Simulation summary

Ge(100)-(2×1), with one H on each dimer atom, band of the C-C stretch of CH3 bonded to C (mixed with the rock of CH3 bonded to C; one mode per cell) at the reacting site after the step Ge-H* + Hf(NEtMe)4 → Ge-NEtMe* + HfH(NEtMe)3, 1.3 nm² cell by PBEsol (remark: not checked against measurements; the product may have lower forms; rough, from few k-points) -> I_IR per cell (in-plane, x + y) 1.3 km/mol
shorted capacitor of wurtzite Al0.67Sc0.33N (0001) on Pt(111) and under W-ended WN(0001), 8 cation planes thick, ordered alloy with zigzag chains of the rarer cation, fcc Pt and NiAs-type WN strained to fit the film, abrupt single-domain model, at the bottom electrode by RPBE on r2SCAN+rVV10 geometries (remark: the same calculation in r2SCAN+rVV10 missed its lab check; includes any change in the interface's bonding) -> n-type Schottky barrier for P away from the electrode relative to P toward it -0.41 eV
gaseous S2Cl2, name: disulfur dichloride by binary-encounter-Bethe (BEB) theory on G0W0 levels//ωB97X-D3(BJ) (remark: not checked against measurements) -> Maxwellian electron-impact ionization rate coefficient at T_e = 2 eV 3.7e-16 m³/s, Maxwellian electron-impact ionization rate coefficient at T_e = 3 eV 3.2e-15 m³/s, Maxwellian electron-impact ionization rate coefficient at T_e = 5 eV 2.1e-14 m³/s, Maxwellian electron-impact ionization rate coefficient at T_e = 10 eV 1.1e-13 m³/s
amorphous In-Ga-Zn oxide (In:Ga:Zn = 1:4:1), Ga atom (neighbours O at 1.84, 1.87 and 1.93 Å; H at 1.58 Å; nearest metal In at 3.05 Å; 1.58 Å from the defect) at an O vacancy holding one H (charge +1; as H on metal; the missing O was bonded to 1 In, 2 Ga and 1 Zn; nearest metals Ga at 1.8 Å, In at 2.3 Å, Ga at 2.8 Å, Zn at 2.9 Å and Zn at 3.2 Å) by HSE06 ΔSCF on r2SCAN geometries (remark: not checked against measurements; a learned potential made the glass; without the cell's charged background, about 0.2 eV higher per unit of positive charge) -> core-electron binding energy shift ΔCEBE of Ga 2p from the Ga mean in the defect-free film 0.53 eV
otherwise H-covered Si(110), band of the Si-C stretch of CH3 bonded to Si (mixed with the wag of SiH2 bonded to C and Ge; one mode per cell) at the reacting site after the step SiH3CH3(g) → SiH2CH3* + H* (at two bonded surface atoms (bare Ge and bare Ge)), 1.3 nm² cell by PBEsol (remark: the product may have lower forms) -> ω_harm 692 cm-1
(110)-stacked superlattice of perovskite-structured SrTiO3 and SrHfO3, alternating 3 and 1 cation planes, zero stress by r2SCAN+rVV10 (remark: not checked against measurements) -> ΔE vs. 0.75 SrTiO3 (perovskite) + 0.25 SrHfO3 (perovskite) 66.9 meV per formula unit
magnesium-doped wurtzite ZnS (41.7% of cation sites), σ = 0, monodomain, single SQS configuration, Zn28Mg20S48 by PBEsol (remark: not checked against measurements) -> elastic modulus C11 104 GPa, elastic modulus C12 55 GPa, elastic modulus C13 46 GPa, elastic modulus C33 115 GPa, elastic modulus C44 22 GPa
hexagonal tungsten monocarbide (WC) in P-6m2, #187, vacancy-mediated migration of Zn, substitutional on the W site, paired with V_W by RPBE on r2SCAN geometries (remark: not checked against measurements; activation energies built on it missed their lab check) -> migration barrier within the (001) plane 3.08 eV, upper bound on the 3D migration barrier 4.06 eV, highest transition-state energy among the impurity hops, referenced to the ground-state impurity–vacancy complex 1.14 eV
cubic tungsten mononitride (WN) in Pm-3m, #221, He trapped at a vacancy of W, nearest neighbors of He: 4 N by r²SCAN -> shortest He-N interatomic distance 2.15 Å, off-centre distance of helium from the closest ideal tungsten site (vacated) 0.00 Å
reaction Hf(N(CH3)2)4(g) + 9/2 (CH3)3CNH2(g) → HfN(s) + CH3C(CH2)CH3(g) + 4 CH3NCH2(g) + 7/2 HCN(g) + 21/2 CH4(g) by rev-vdW-DF2 (remark: this method missed its lab check, putting depositions too far uphill) -> reaction energy (electronic) 6.67 eV, thermodynamic driving force as ΔG of reaction at 200 °C, each gas at 1 bar -4.20 eV, thermodynamic driving force as ΔG of reaction at 300 °C, each gas at 1 bar -6.16 eV, thermodynamic driving force as ΔG of reaction at 400 °C, each gas at 1 bar -8.10 eV
interstitial H near the interface of Al2O3 on Al0.25Ga0.75N(0001), 4.8 Å into the amorphous Al2O3 from interface 1, the Ga face, (0001), of Al0.25Ga0.75N against Al2O3, bonded to 1 O at charge +1, bonded to 1 Al at charge -1 by HISS (remark: one site in one model; one charge is only metastable; the H stays a proton, with its electrons on the stack's own atoms; the same calculation in HSE06 missed its lab check) -> thermodynamic charge-state transition energy (+1/0) from the valence band top of Al0.25Ga0.75N 5.25 eV
monoclinic gallium sesquioxide, pair made of a Fe atom occupying a Ga lattice site and a Zn atom occupying a Ga lattice site, charge -1, spin 5/2, on the Ga site with 4 O at a mean 1.84 Å and the Ga site with 6 O at a mean 2.00 Å, about C1 symmetry, nucleus: Ga with 6 O at 1.89 to 2.09 Å, 3.02 Å from the atom with the most spin by HSE06 (remark: the isotropic part lacks core polarization) -> isotropic hyperfine parameter a(⁶⁹Ga) 7.53 MHz, ⁶⁹Ga anisotropic hyperfine parameter b (A∥ = a + 2b) 0.86 MHz
amorphous indium gallium oxide with an atomic In:Ga ratio of 1:2, O atom (bonded to 3 Ga at 1.85 to 1.94 Å), melt-quench model no. 7, without defects by r²SCAN (remark: such values missed their lab check; a learned potential made the glass) -> ¹⁷O quadrupole coupling C_Q (eQV_zz/h) 6.16 MHz, EFG asymmetry parameter η 0.38
the gas-phase protolysis Nb(N(CH3)2)5 + CH3CH(CH3)OH → Nb(CH3CH(CH3)O)(N(CH3)2)4 + HN(CH3)2 by ωB97M-V//ωB97X-D3(BJ) -> transmission coefficient κ (Eckart tunneling, highest TS, 100 °C) 1, transmission coefficient κ (Eckart tunneling, highest TS, 200 °C) 1, transmission coefficient κ (Eckart tunneling, highest TS, 300 °C) 1, transmission coefficient κ (Eckart tunneling, highest TS, 400 °C) 1
bare Co(0001), surface Co atom (bonded to 9 Co, and to N of the adsorbate; 0.2 Å above the adsorbate-free surface's top heavy atom; one of 2 alike) beside intact adsorbed N2O, coverage 1.19 per nm² by PBEsol ΔSCF on r2SCAN+rVV10 geometries (remark: at best metastable, as a reacted form is lower; about the mean of a spin-split line) -> binding energy offset of the cobalt 2p3/2 photoemission peak from the substrate's own peak -0.12 eV
the aqueous cleavage of the Al-N bond of Al(OH)F(H2O)-NHAl(OH)2(H2O) (a cluster model of AlN) by F⁻, 3 further explicit waters, etchant at 1 mol/L, a path on which the metal first binds the new group by ωB97M-V/SMD//B3LYP-D4 (remark: this method missed its lab check; the metal has fewer neighbors than in many solids, so may react far more easily than its film; the metal may hold too few waters; ωB97M-V's barriers on metals are below measured ones; forms with a further bridge, which can be much lower, were left out) -> gas-phase electronic energy term in the Gibbs free energy barrier ΔG‡ at 25 °C 35.6 kJ mol⁻¹, implicit solvation term in ΔG‡ (25 °C) 19.6 kJ mol⁻¹, zero-point component ΔE_ZPE of the Gibbs activation energy at 25 °C -8.1 kJ mol⁻¹, thermal enthalpy correction to ΔG‡ (excluding ZPE) at 25 °C -0.5 kJ mol⁻¹, entropy correction (-TΔS) to the Gibbs activation energy at 25 °C 0.3 kJ mol⁻¹
reaction Mo(N(CH3)2)4* → Mo(CH3NCH2)(N(CH3)2)3* + H* on Si-terminated tetragonal MoSi2(112) precovered with 4.8 CH3 per nm², surface cell area 1.65 nm² by optB88-vdW//rev-vdW-DF2 (remark: the same calculation in rev-vdW-DF2 missed its lab check on clean surfaces' barriers; the barrier may be too high, as the path starts above the reactants' lowest state) -> energy barrier for the surface reaction from the adsorbed initial state 2.05 eV, apparent activation barrier, referenced to the gas-phase reactant 1.03 eV
a-Sc2O3, one Kr atom, at one cell's bottleneck, in a ring of 5 Sc and 5 O atoms, centred 0.7 Å from the nearest atom of the undisturbed glass, closest contact Kr to Sc 2.52 Å by PBE0-D3(BJ) on r2SCAN+rVV10 geometries (remark: not checked against measurements; a learned potential made the glass; bonds of the glass change; counted from a lower form of the glass; one of the path's saddles is unconfirmed, so the barrier may be too low; a lower path may be missing) -> E_a for permeation (highest transition state on the easiest route through the glass vs. the free gas) 6.49 eV, diffusion barrier (highest point on the lowest-barrier path through the glass, relative to the lowest-energy site) 4.38 eV
Ni(acac)2 adsorbed on Ni/Si-terminated NiSi(010) (axes b < a < c), acac: acetylacetonate by rev-vdW-DF2 -> max. C-C bond length (adsorbate) 1.53 Å, r_max(C–O), adsorbate-internal bonds 1.43 Å, r_max(Ni–O), adsorbate-internal bonds 2.19 Å
hydroxylated α-cristobalite SiO2(101) (single silanols, 4.9 OH/nm²), band of the torsion of OH bonded to Si (one mode per cell) at the reacting site after the step O-H* + Hf(MeCp)2Me(OMe) → O-Hf(MeCp)Me(OMe)* + MeCpH, cell area 1.6 nm² by PBEsol (remark: such values missed their lab check in r2SCAN+rVV10; the product may have lower forms) -> ω_harm 867 cm-1
the gas-phase dissociative electron attachment e⁻ + MoCl5(thf) → MoCl5⁻ + THF, thf: tetrahydrofuran by ωB97M-V//ωB97X-D3(BJ) (remark: not checked against measurements) -> 0 K thermochemical threshold energy -3.50 eV
polar orthorhombic (Pca21) Hf0.5Zr0.5O2, (101) film at -1% biaxial strain, one quasi-random Hf16Zr16O64 cell, uniform polarization reversal with the polar and spacer layers swapping roles by r²SCAN (remark: the same calculation in r2SCAN+rVV10 missed its lab check; real films switch at far lower fields) -> intrinsic coercive field for forward switching, from the steepest slope of the energy path 11.0 MV/cm, backward intrinsic coercive field (maximum-slope estimate from the switching path) 12.1 MV/cm
amorphous multicomponent oxide with In, Ga and Zn cations in a mole ratio of 1:1:2, O atom (bonded to 1 In, 1 Ga and 1 Zn; 2.83 Å from the defect) at interstitial H (charge -1; as a hydroxyl; nearest metals Ga at 2.3 Å, Zn at 2.4 Å, In at 3.0 Å, Ga at 3.1 Å and In at 3.1 Å) by r²SCAN (remark: such values missed their lab check; a learned potential made the glass; it may ionize in a larger cell; metals trap two of the electrons, and in HSE06 such forms are almost never as stable as charge +1) -> ¹⁷O quadrupole coupling C_Q (eQV_zz/h) 5.25 MHz, EFG asymmetry parameter η 0.76
gaseous InMe3(py), name: trimethyl(pyridine)indium by binary-encounter-Bethe (BEB) theory on G0W0 levels//ωB97X-D3(BJ) (remark: this method missed its lab check) -> total electron-impact ionization cross section at the peak 28.4 Å²
amorphous gallium zinc oxide with an atomic Ga:Zn ratio of 1:2, O atom (bonded to 2 Ga and 2 Zn; 2.99 Å from the defect) at an O vacancy (charge 0; the missing O was bonded to 3 Ga; nearest metals Ga at 1.4 Å, Ga at 1.7 Å, Ga at 2.4 Å, Zn at 3.4 Å and Zn at 3.7 Å) by LAK on r2SCAN geometries (remark: such values missed their lab check; a learned potential made the glass; includes a lasting rearrangement of the glass) -> ¹⁷O quadrupole coupling C_Q (eQV_zz/h) -3.31 MHz
the reaction CH4* → CH3* + H* on Ir(211) precovered with 8.2 CH3 per nm², 1.09 nm² cell by r2SCAN+rVV10//rev-vdW-DF2 (remark: not checked against measurements) -> energy change of the surface reaction, each species adsorbed on its own 0.55 eV
amorphous multicomponent oxide with In, Ga and Zn cations in a mole ratio of 3:1:2, O atom (neighbours Zn at 1.92 Å (which has 4 O), Ga at 2.06 Å (5 O), In at 2.11 Å (6 O), In at 2.12 Å (6 O)), sample 7, generated by quenching, no defect introduced, smeared by 1 eV, energy axis anchored to the peak position measured for ZnO by r2SCAN with a full core hole (remark: not checked against measurements; a learned potential made the glass) -> O K-edge XAS peak cross-section (1st of 3 peaks) 1.02 Mb, σ_peak (O K-edge, 2nd of 3 peaks) 0.98 Mb, σ_peak (O K-edge XAS, peak 3 of 3) 0.35 Mb
initially bare amorphous Al2O3, after replacing 14.4 O per nm² by S, 1.11 nm² cell by RPBE//r2SCAN+rVV10 (remark: a rebuilt layer, which a real surface needn't reach; one patch of a glass that a learned potential made; the slab may be too thin) -> shift of the vacuum level from the unmodified surface, relative to the potential deep in the slab 1.14 eV
tetragonal Al2SbAs in P-4m2, #115, Sc atom occupying an Al lattice site, alloy with ordered site occupancies by DD-RSH-CAM -> minimum Sc–As interatomic distance in charge state 0 2.62 Å, distance of the Sc atom from the lattice site, charge 0 0.17 Å
the reaction Rh(CH2CHCHCH2)(Cp)* → Rh(cyclo[CCHCHCHCH])(CH2CHCHCH2)* + H* on Rh(211) precovered with 7.3 CO per nm², 1.78 nm² cell by RPBE//rev-vdW-DF2 (remark: it binds differently on the clean surface) -> ΔE_TS relative to the clean surface (gas-phase reference for both) 2.24 eV
reaction Al(C2H5)2(dmap)* → Al(C2H5)2* + dmap* on Al-terminated θ-CuAl2(001), dmap: 1-dimethylamino-2-propoxide by harmonic transition-state theory on optB88-vdW//rev-vdW-DF2 (remark: the same calculation in rev-vdW-DF2 missed its lab check on barriers; no saddle, and the path may rise further) -> decadic logarithm of the forward rate coefficient in s⁻¹ at 200 °C 7.2, decadic logarithm of the forward rate coefficient in s⁻¹ at 300 °C 8.4, decadic logarithm of the forward rate coefficient in s⁻¹ at 400 °C 9.2, log10(k_rev/s⁻¹) at 300 °C, per site at unit coverages 10.9, log₁₀ of the surface reaction probability per collision from the gas phase at 300 °C 0.0
InAlP2 (P-4m2) with Be on 12.5% of the Al sites (1.4×10²¹ cm⁻³), ordered alloy, periodic array of neutral dopants, at the undoped r2SCAN lattice, no spin-orbit coupling by HSE06 on r2SCAN geometries (remark: not checked against measurements) -> free-hole-to-acceptor ratio p/N_A 1, computed bandgap of the undoped material 2.266 eV